{"compound": "SnHfO4", "space_group": "P-4m2", "method": "revPBE", "volume per atom [Å^3/atom]": 11.9}